Calculated properties

At the WC level, ordered Mg$_{0.5}$Cd$_{0.5}$S$_{0.5}$Se$_{0.5}$ (space group P3m1, #156) shows a hole effective mass (harmonic mean over directions) of 0.483 m_e. According to rMS-RPBEl, Cs2Ag2ZnHgSe4 (space group C222) has a hole effective mass (harmonic mean over directions) of 0.553 m_e. According to AM05, ZnCu$_2$Br$_4$ (space group P$\bar{4}$2m, #111) has a hole effective mass (harmonic mean over directions) of 1.094 m_e, an arithmetic mean of the Voigt and Reuss shear moduli of 10.45 GPa, a Hill-averaged Young's modulus of 27.51 GPa, a c$_{11}$ of 33.21 GPa and a c$_{12}$ of 19.79 GPa. According to LDA, Bi$_2$STeF$_2$ (space group P3m1, #156) has a hole effective mass (harmonic mean over directions) of 0.560 m_e. At the HSE06 level, SnSc$_2$ZnN$_4$ (space group I$\bar{4}$, #82) (remark: doubtful) shows a hole effective mass (harmonic mean over directions) of 2.219 m_e. At the r²SCAN+rVV10 level, ZrSn$_2$SiO$_6$ (space group R3, #146) shows a hole effective mass (harmonic mean over directions) of 0.481 m_e. At the r²SCAN level, ordered Cd$_{0.2}$Hg$_{0.4}$Zn$_{0.4}$S (space group R3m, #160) shows a hole effective mass (harmonic mean over directions) of 0.303 m_e. At the PBEsol level, SnZn$_2$S$_2$Se (space group P3m1, #156) shows a hole effective mass (harmonic mean over directions) of 0.329 m_e. At the PBEsol level, Ca2LaTaSe6 (space group R-3) shows a hole effective mass (harmonic mean over directions) of 0.292 m_e, an arithmetic mean of the Voigt and Reuss shear moduli of 23.20 GPa, a Hill-averaged Young's modulus of 60.90 GPa, a c$_{11}$ of 82.51 GPa and a c$_{12}$ of 37.29 GPa. At the PBEsol level, TaAg$_2$PO$_6$ (space group P$\bar{1}$, #2) shows a hole effective mass (harmonic mean over directions) of 2.745 m_e, an arithmetic mean of the Voigt and Reuss shear moduli of 25.69 GPa, a Hill-averaged Young's modulus of 68.73 GPa, a maximum zone-centre phonon frequency ω$_{max}$ of the modelled cell of 1060 cm-1, a Poisson's ratio (Hill) of 0.338 and an aggregate compressional wave velocity V$_P$ of 4.044 km s⁻¹. According to HLE17, RbMg4SbBi2 (space group P4/mmm) has a hole effective mass (harmonic mean over directions) of 0.572 m_e. According to rVV10, In$_2$TeS$_4$ (space group C2/m, #12) has a hole effective mass (harmonic mean over directions) of 0.721 m_e, an arithmetic mean of the Voigt and Reuss shear moduli of 10.36 GPa, a Hill-averaged Young's modulus of 26.66 GPa and a Poisson's ratio (Hill) of 0.286. At the AM05 level, Sn$_3$Ge$_3$S$_2$Te$_4$ (space group Cm, #8) (remark: doubtful: the gap is so narrow that the bands may be inverted) shows a hole effective mass (harmonic mean over directions) of 0.141 m_e. According to PBEsol+SOC, TiSi$_5$C$_6$ (space group P3m1, #156) has a hole effective mass (harmonic mean over directions) of 0.783 m_e. At the LDA level, YNaSeTe (space group R3m, #160) shows a hole effective mass (harmonic mean over directions) of 0.365 m_e. At the r²SCAN level, LiMgTlO3 (space group Imm2) shows a hole effective mass (harmonic mean over directions) of 1.854 m_e.